Cl8 Hg2 Tc1 Tl1 (P1̄) by r2SCAN+rVV10 shifted to the HSE06 gap → refractive index at 589 nm 2.45